CaZn7Al5 (Imm2, #44) / DFT-r2SCAN / E_f -0.09 eV/atom
ScRuSb (Pnma, #62) / DFT-r2SCAN / E_f -0.76 eV/atom
Sc2ZrAl (I-4m2) / DFT-r2SCAN / E_f -0.23 eV/atom
LaMgIn (Imma, #74) / DFT-r2SCAN / E_f -0.49 eV/atom